Calculations on a 2D form of Mo3Re2S7Te3 (space group Cm) (1 monolayer) with HSE06+D3(BJ) yield a calculated E_gap of 0.75 eV.

Calculations on a 2D form of ZrTiS4 (space group P2/m) (2-layer) with HSE06+D3 yield a calculated E_gap of 1.16 eV.

Calculations on the (100) surface of MgGa2SiAs4 (space group I-42m) (8.7 Å film) with HSE12 yield a calculated E_gap of 0.00 eV.

With LDA, we obtain for the (110) face of Pb2SeO4F2 (space group C2/c) (8.7 Å thick layer) a calculated E_gap of 2.87 eV.

Calculations on the (11-20) surface of CdZn4Se4Te (space group R3m) (6.1 Å film) with HSE06 yield a calculated E_gap of 2.63 eV.

With r²SCAN, we obtain for the (010) face of FeCo2B (space group Pnma) (13.0 Å thick layer) a calculated E_gap of 0.00 eV.

With r²SCAN, we obtain for Mo2As2P (space group Imm2) a calculated E_gap of 0.00 eV.

Calculations on Rb2ZrCl2I4 (space group C2/m) with MS0 yield a calculated E_gap of 2.37 eV.

Calculations on Ti2NbSi2 (space group P4/mbm) with mBEEF yield a calculated E_gap of 0.00 eV.

With r²SCAN, we obtain for a (001)-oriented slab of Ta2W (thickness ≈ 10 Å, Nb substituted for the outermost Ta) a calculated E_gap of 0.00 eV.

Calculations on the (11-20) face of SrIrCuZn (space group R3m) (6.4 Å thick layer) with HSE06 yield a calculated E_gap of 0.00 eV.

With HSE06, we obtain for the (010) face of Sn2Ge3S2Se3 (space group Cm) (4.0 Å thick layer) a calculated E_gap of 1.68 eV.

Calculations on the (001) face of Ti6CN2 (space group P4_2/mnm) (4.6 Å thick layer) with HSE06 yield a calculated E_gap of 0.00 eV.

With HSE06, we obtain for MgCd2Hg2O5 (space group C2/m) a calculated E_gap of 0.00 eV.

With HSE06, we obtain for the (001) face of Hf2Pt3 (space group I4/mmm) (7.3 Å thick layer) a calculated E_gap of 0.00 eV.

With LDA, we obtain for WAlO4 (space group P-3m1) a calculated E_gap of 3.22 eV.

With HSE06+D3(BJ), we obtain for a 2D form of CuAsO2 (space group P-1) (2-layer) a calculated E_gap of 2.70 eV.

Calculations on BaPbRhGe2 (space group Fmm2) with HSE06 yield a calculated E_gap of 0.00 eV.

Calculations on monazite-type strontium selenate with PBEsol yield a calculated E_gap of 3.78 eV.

Calculations on the (010) face of Y2Rh2In (space group Immm) (11.6 Å thick layer) with r²SCAN yield a calculated E_gap of 0.00 eV.

With HISS+SOC, we obtain for a (110)-oriented slab of TaOsSb (~13 Å thick, indexed on the ordered crystal's axes, outermost Sb replaced by P) a calculated E_gap of 0.00 eV.

Calculations on a (010)-oriented slab of Mn2Rh3Ge (thickness: approx. 13 Å, indexing: ordered cell) with r²SCAN yield a calculated E_gap of 0.00 eV.

Calculations on the (100) face of SrRuPF (space group P4/nmm) (14.0 Å thick layer) with HSE06 yield a calculated E_gap of 0.00 eV.

With HSE06, we obtain for the (10-10) face of NbAu2 (space group P6/mmm) (8.0 Å thick layer) a calculated E_gap of 0.00 eV.

Calculations on CdSiN2 (space group I-42d) with HSE06 yield a calculated E_gap of 3.04 eV.

With PBEsol, we obtain for the (100) face of Zr2PtSi2Ge (space group Pmn2_1) (4.0 Å thick layer) a calculated E_gap of 0.00 eV.

With HSE06, we obtain for the (11-20) face of In2GeSTe2 (space group P3m1) (8.3 Å thick layer) a calculated E_gap of 0.00 eV.

Calculations on the (100) face of Li2RaGeSe4 (space group I-42m) (3.5 Å thick layer) with N12-SX yield a calculated E_gap of 2.67 eV.

Calculations on the (001) face of yttrium(III) telluride (space group Fddd) (19.3 Å thick layer) with HISS yield a calculated E_gap of 1.73 eV.

With HSE06, we obtain for Rb2KTa2NbO9 (space group P3m1) a calculated E_gap of 3.95 eV.

Calculations on Hf2TiTaS2Te5Se (space group Pm) with rVV10 yield a calculated E_gap of 0.00 eV.

Calculations on the (101) face of YNi2Zn4 (space group I4/mmm) (11.7 Å thick layer) with HISS yield a calculated E_gap of 0.00 eV.